formula & symmetry & system & functional & remark & result \\
\hline
orthorhombic PtGe$_{2}$ & Pnnm, #58 & (1 1 0) surface plane, 8.5 Å film & r2SCAN+SOC & doubtful: it includes the strain energy of another functional's geometry & specific surface energy 1.1 J m-2 \\
tetragonal CsKPdH$_{2}$ & I4mm, #107 & (1 1 0) surface plane, 12.0 Å film & HSEsol & - & computed direct band gap 2.075 eV \\
KCuH2 & C2/m & (110) surface, 16.6 Å film & mTASK & doubtful: the result may have an error that comes from the set-up or the analysis & computed direct band gap 2.522 eV \\
monoclinic Mg$_{3}$Pb$_{12}$Te$_{2}$S$_{10}$Se$_{3}$ & Cm, #8 & close pair & hybrid DFT (HSE06) & - & computed max. energy gap near E$_{F}$ 1.064 eV; computed energy separation between the highest filled and lowest empty states 1.064 eV; energy of the pair relative to the two isolated defects -0.069 eV \\
triclinic Cd$_{3}$Hg$_{3}$Se$_{2}$Te$_{4}$ & P1, #1 & bismuth dopant on a tellurium site (Bi$_{\mathrm{Te}}$) (4-fold site), 1 in 8 & DFT-PBEsol & - & lattice parameter a 4.334 Å; b 7.711 Å; c 10.95 Å; average of the 4 shortest interatomic distances from the doping site 2.922 Å; ΔV$_{atom}$/V$_{atom}$ -0.163 % \\
hexagonal Mg$_{2}$Ga & P$\bar{6}$2m, #189 & (10$\bar{1}$0) surface plane, 4.7 Å film & PBEsol+D3(BJ) & - & computed band gap 0.0 eV \\
rhombohedral CuSiAsS & R3m, #160 & (11$\bar{2}$0) surface plane, 9.4 Å film & DFT (r2SCAN) & - & specific surface energy 0.6 J m-2 \\
tetragonal CaAu$_{6}$Si$_{2}$ & P4/mmm, #123 & - & DFT (r2SCAN) & - & density of electronic states g(E) within roughly 0.4 eV on either side of the Fermi level 0.282 states/eV per atom \\